Computed values

compound; case; functional; remark; residual kinetic energy of the retained atoms when the run ends at 298 fs [eV]; increase in potential energy at the end of the 298 fs run [eV]; energy transferred to the surrounding solid, modelled by damping, over the full 298 fs trajectory [eV]
β-Si3N4(0001) with 6.0 NH2 and 6.0 NH per nm², after 6.0 exchanges per nm² of NH2 for F; one impact of a neutral 25 eV Ar atom, incident along the normal, on a line that passes 0.14 Å from H 0.7 Å above the top and 0.53 Å from N 0.2 Å below the top, slab at 0 K; r2SCAN molecular dynamics; "the total energy wasn't well conserved; one trajectory, not a mean"; 4.91; 4.51; 12.01